First-principles data

Q: What does r2SCAN on r2SCAN+rVV10 geometries give for the reaction Si-O + H2O → Si-OH + H-O of one molecule with one Si-O bond in organosilicate glass (SiCOH) with CH2 as a quarter of its bridges (modelled as Si32C16O48H32) (at one 1.63 Å bond picked for a low transition state, with the attacked Si bonded to 4 O, and the leaving O to 2 Si at an angle of 134° to the bond) (remark: not checked against measurements; the glass is a bond-switching model)?
A: The encounter complex energy relative to the infinitely separated molecule and glass is -0.37 eV.

Q: What does LAK on r2SCAN geometries give for a Ga atom (bonded to 4 O at 1.83 to 1.88 Å) (the higher in coupling of 2 such) in amorphous InGaZnO4 (cooled at 3 K/ps) (defect-free, quenched sample 8) (remark: such values missed their lab check; a learned potential made the glass)?
A: The nuclear quadrupole coupling constant C_Q of ⁷¹Ga is 11.9 MHz.

Q: What does r2SCAN on r2SCAN+rVV10 geometries give for a surface Zr atom (bonded to 6 O, and to O of the adsorbate; 1.7 Å below the adsorbate-free surface's top heavy atom) beside intact adsorbed iPrOH on hydroxylated monoclinic ZrO2(-111), with 4.5 bridging OH per nm² (coverage 0.75 per nm²) (remark: a bond of the surface opens)?
A: The ground-state Bader charge of Zr is 2.65 e and the q_Bader(Zr) with the core hole (hole charge included) is 2.70 e.

Q: What does PBE0-D3(BJ)/SMD//B3LYP-D4 give for the silicon nitride wet-etch step in which aqueous HF with acetic acid breaks the Si-N bond of the model cluster Si(NH2)3-N(SiH3)2 (associative route in 1 M pre-associated etchant with 3 extra explicit solvent waters) (remark: this method missed its lab check)?
A: The relative Gibbs energy of intermediate 4 (adduct, 25 °C, separated reactants taken as zero) is -57.9 kJ mol⁻¹, the free energy ΔG at 25 °C of transition state 5 (transfer of hydrogen) relative to the free reactants is -41.6 kJ mol⁻¹, the G(fifth intermediate, adduct) − G(separated reactants) at 25 °C is -50.4 kJ mol⁻¹, the ΔG(isolated reactants → TS6) at 25 °C with the Si-N bond breaking in TS6 is -30.3 kJ mol⁻¹ and the ΔG(separated reactants → product complex) at 25 °C is -109.2 kJ mol⁻¹.

Task: estimate the optB88-vdW//rev-vdW-DF2 result for the reaction TiCpCl3* → Ti(cyclo[CCHCHCHCH])Cl3* + H* on Si-terminated TiSi(210) (axes b < c < a) (remark: this method puts whole depositions too far uphill; a bond is so stretched that an adsorbate may be little more than its pieces).
Answer: energy change of the surface reaction, each species adsorbed on its own -0.17 eV

Task: estimate the scalar-relativistic r2SCAN result for a free pair of neutral zinc and rhodium atoms (lowest electronic state identified).
Answer: HOMO energy at 2.2 Å -4.08 eV

Task: estimate the r2SCAN result for a substitutional osmium impurity at the silicon site in 4H-carborundum (most favourable atomic arrangement for each defect charge) (remark: not checked against measurements).
Answer: relaxation volume for q = -1, E_F at the VBM 6.8 Å³, Ω_rel for q = -1 with E_F at the conduction-band minimum 6.5 Å³, gradient of formation energy against tensile biaxial strain, (001) plane, charge -1, p-type limit (E_F at VBM) -105 meV/% and strain derivative of the defect formation energy under uniaxial tension along [100], charge state -1, Fermi level at the VBM -42 meV/%

Task: estimate the PBEsol on HSE06 geometries result for the vacancy-hydrogen pair (Vac_Ga–H_i) in beta-gallia (charge -1, spin 1/2, on the Ga site with 4 O at a mean 1.84 Å, about Cs symmetry, nucleus: O with 2 Ga at 1.98 Å, with the most spin).
Answer: isotropic part of the ¹⁷O hyperfine tensor -26.6 MHz, axial component of the ¹⁷O hyperfine tensor, (A∥ − A_iso)/2 -110 MHz, ¹⁷O NQCC -10.9 MHz and spin-up minus spin-down electron count in the atom's Voronoi cell 0.760 electrons

Task: estimate the a collision-limit estimate on ωB97M-V//PBE0-D3(BJ) result for the gas-phase reaction ReCp(CO)2(PMe3) → ReCp(CO)2 + PMe3 (remark: not checked against measurements).
Answer: upper bound on log10(k∞/s⁻¹) at 200 °C -12.7, upper bound on log10(k∞/s⁻¹) at 300 °C -7.1 and upper bound on log10(k∞/s⁻¹) at 400 °C -3.2

Q: What does r2SCAN-D4/SMD//B3LYP-D4 give for the aqueous cleavage of the Si-C bond of Si(OH)3-C≡CH (a cluster model of a low-k film, as made or after a plasma) by HF2⁻ (with 3 extra explicit water molecules and 1 M etchant, via an associative route) (remark: this method missed its lab check; B3LYP-D4 and ωB97M-V disagree, so the saddle may be misplaced)?
A: The Gibbs free energy barrier at 25 °C (largest rise from the reactants or any preceding minimum) is 53.7 kJ mol⁻¹ and the log₁₀(k_TST/s⁻¹) per bond (25 °C, [etchant] = 1 M) is 3.4.

Q: What does r2SCAN+rVV10 give for the reaction GeCl2(g) + H* → GeHCl2* (insertion in a surface bond) at a surface Ge atom next to Si on H:Si(001)-2×1 (periodic cell with a 2.36 nm² cross section) (remark: not checked against measurements)?
A: The energy of adsorption of the unreacted species (exothermic taken as negative) is -0.67 eV and the reaction energy relative to the separated reactants is -1.14 eV.

Q: What does r2SCAN+rVV10 give for a free-standing α-Al2O3(10-10) slab (corundum, R-3c) with 12 cation layers (4.8 x 4.8 x 13.0 Å reference cell for hkl, uncovered surfaces) (remark: not checked against measurements)?
A: The mean bond length in cation plane 1 from each surface, averaged over both sides is 1.806 Å, the mean bond length in cation plane 2 from each surface, averaged over both sides is 1.876 Å, the mean bond length in cation plane 3 from each surface, averaged over both sides is 1.889 Å, the mean bond length in cation plane 4 from each surface, averaged over both sides is 1.897 Å, the mean bond length in cation plane 5 from each surface, averaged over both sides is 1.901 Å and the mean bond length in cation plane 6 from each surface, averaged over both sides is 1.898 Å.

Q: What does ωB97M-V//r2SCAN+rVV10 give for gaseous Al(NMe2)3 (remark: only r2SCAN+rVV10 has a lab check's verdict)?
A: The ΔE for 2 monomers → dimer, per dimer is -2.14 eV.

Q: What does scalar-relativistic Hartree-Fock give for a free pair of neutral germanium and cadmium atoms (zero of energy at infinitely separated atoms, lowest electronic state obtained) (remark: not checked against measurements)?
A: The energy relative to the separated atoms at R = 0.3 Å is 9463.8 eV, the energy relative to the separated atoms at R = 0.4 Å is 4456.5 eV, the energy relative to the separated atoms at R = 0.45 Å is 3188.3 eV, the energy relative to the separated atoms at R = 0.5 Å is 2265.3 eV, the energy relative to the separated atoms at R = 0.6 Å is 1224.7 eV and the energy relative to the separated atoms at R = 0.7 Å is 722.5 eV.

Task: estimate the B2GP-PLYP-D3(BJ)//ωB97X-D3(BJ) result for the gas-phase ion-pair formation e⁻ + AuMe2 → AuMe⁺ + CH3⁻ + e⁻ (remark: not checked against measurements).
Answer: minimum energy thermochemically required for the reaction at 0 K 10.56 eV

Task: estimate the transition-state theory on optB88-vdW//r2SCAN+rVV10 result for the reaction HfCp2Cl2 → Hf(C5H5)2Cl* + Cl* (opening one of the surface's Si-Si bonds; HfCp2Cl2 = dichlorobis(cyclopentadienyl)hafnium) on dimerized Si(100)-(2×1) surface saturated with one H atom per dimer atom (lateral cell area 1.18 nm², under 10 Pa of gas) (remark: r2SCAN+rVV10 missed its lab check on sticking probabilities; a lower path may exist; the product can fall back, so it assumes a further step that takes 1 s; the saddle may be that of another motion; with estimated vibrations).
Answer: log10 of the site-normalised net rate (s⁻¹) at 150 °C, parallel reactions not considered -19.0, log10 of the site-normalised net rate (s⁻¹) at 250 °C, parallel reactions not considered -15.7, log10 of the site-normalised net rate (s⁻¹) at 350 °C, parallel reactions not considered -14.6 and log10 of the site-normalised net rate (s⁻¹) at 450 °C, parallel reactions not considered -14.6

Task: estimate the RPBE + transition-state theory with a kT/h prefactor result for a normal Si-Si linkage near the interface of Si-lattice-matched strained Si0.5Ge0.5(001) with SiO2 (1.6 Å into the Si0.5Ge0.5 from interface 1, total charge 0, reaction: Si-Si + HF → Si-F + H-Si) (remark: one path at one site in one model; the products have a lower arrangement; not checked against measurements).
Answer: log10 k_−1 (k_−1 in s⁻¹, reverse step, ZPE-corrected) at 125 °C -3.6 and log10 k_−1 (k_−1 in s⁻¹, reverse step, ZPE-corrected) at 400 °C 3.4

Task: estimate the RPBE on r2SCAN+rVV10 geometries result for single Nb atom on freestanding 1T-PtS2 monolayer with one S vacancy in the top S layer (remark: the same calculation in r2SCAN+rVV10 missed its lab check; a lower state that displaces an atom of the sheet isn't counted).
Answer: adsorption energy at the most stable site, relative to the isolated atom (positive = bound) 6.02 eV

Task: estimate the r2SCAN result for an O atom (bonded to 1 In and 3 Zn; 3.80 Å from the defect) at an O vacancy holding two H (charge 0; as two H on metals; the missing O was bonded to 3 In; nearest metals In at 2.0 Å, In at 2.3 Å, In at 2.8 Å, Zn at 3.5 Å and Zn at 3.6 Å) in a-In-Zn-O (cation ratio In:Zn = 1:5) (remark: such values missed their lab check; a learned potential made the glass).
Answer: ¹⁷O quadrupole coupling constant (C_Q) -2.27 MHz and electric-field-gradient (EFG) asymmetry η 0.83

Q: What does r2SCAN+rVV10 give for a substitutional gallium impurity at the tungsten site in 2H-tungsten(IV) selenide (remark: the spin is unsure)?
A: The no. of unpaired electrons for defect charge 0 is 1, the no. of unpaired electrons for defect charge -2 is 1, the no. of unpaired electrons for defect charge -3 is 0.0, the local magnetic moment on the Ga atom in charge state 0, within its PAW sphere is 0.00 μ_B and the local magnetic moment on the Ga atom in charge state -2, within its PAW sphere is 0.01 μ_B.

Q: What does r2SCAN give for an O atom (bonded to 4 Zn; to 3 Zn without the defect; 2.80 Å from the defect) at interstitial H (charge -1; as H on metal; nearest metals Zn at 1.6 Å, Zn at 1.7 Å, Zn at 3.2 Å, Zn at 3.2 Å and Zn at 3.2 Å) in amorphous Ga-Zn oxide (Ga:Zn = 1:5) (remark: such values missed their lab check; a learned potential made the glass; usually not the lowest form at this charge)?
A: The ¹⁷O quadrupole coupling constant (C_Q) is 3.98 MHz and the electric-field-gradient (EFG) asymmetry η is 0.47.

Q: What does ωB97M-V/C-PCM//B3LYP-D4 give for the HF-assisted hydrolysis of the Si–Cl bond in SiCl(OH)2-Cl in aqueous solution (with 3 extra explicit water molecules and 1 M etchant, via an associative route) (remark: this method missed its lab check; the change with temperature is unreliable)?
A: The log₁₀(k_TST/s⁻¹) per bond (80 °C, [etchant] = 1 M) is 4.2.

Task: estimate the r2SCAN result for a Ga atom (bonded to 4 O; 3.59 Å from the defect) at an O vacancy (charge 0; the missing O was bonded to 1 In, 1 Ga and 1 Zn; nearest metals Ga at 1.4 Å, In at 1.8 Å, Zn at 2.4 Å, Zn at 3.2 Å and Zn at 3.3 Å) in amorphous 1:1:2 indium-gallium-zinc oxide (remark: not checked against measurements; a learned potential made the glass; with the core hole its sign may differ).
Answer: initial-state gallium 1s core-electron binding energy minus its mean value in the film without defects -0.33 eV and initial-state Ga 1s core-level binding energy shift relative to the same atom in the defect-free structure -0.04 eV

Q: What does HISS give for a C vacancy near the interface of SiO2 on the polar faces of 4H-SiC (1.3 Å into the 4H-SiC from interface 1, the Si face, (0001), of 4H-SiC against SiO2, at a site bonded to 4 Si, Fermi level at the VBM of 4H-SiC, against graphite) (remark: one site in one model; not checked against measurements)?
A: The ΔE_f, charge state -1 is 8.37 eV and the ΔE_f, charge state -2 is 11.46 eV.